Formula & System & Method & Remark & Computed mean energy of the lowest majority-spin Mo d level in the gap (above the valence band edge) [eV] & Computed bottom of the lowest majority-spin Mo d level in the gap (above the valence band edge) [eV] & Computed top of the lowest majority-spin Mo d level in the gap (above the valence band edge) [eV] & Filling of the lowest majority-spin Mo d level in the gap [%] & Share on Mo of the lowest majority-spin Mo d level in the gap [%] \\
\hline
rutile GeO$_{2}$ (P42/mnm) doped with Mo on 2.08% of the Ge sites (7.5×10²⁰ cm⁻³) & periodic array of neutral dopants, at the undoped r2SCAN lattice, no spin-orbit coupling & TASK on r²SCAN geometries & not checked against measurements & 1.21 & 1.21 & 1.22 & 100 & 80 \\